First-principles data

| formula | symmetry | theory | remark | energy relative to the Cmmm order [meV/atom] |
|---|---|---|---|---|
| TiNb | I4₁/amd | rev-vdW-DF2 | doubtful: it includes the strain energy of another functional's geometry | 0.119 |
| Ti₃CN₂ | Fmmm | LDA | doubtful: it includes the strain energy of another functional's geometry | 3.098 |